Calculated properties

hexagonal NiSe in P63/mmc by LAK (remark: doubtful: it includes the strain energy of another functional's geometry) => E_form -0.13 eV per atom [observed: NiSe (phase not stated): formation enthalpy -14.1 kcal/mol (298 K)]
CoRhNiAl₃ in P3m1 by PBE (remark: doubtful: it includes the strain energy of another functional's geometry) => E_form -0.71 eV per atom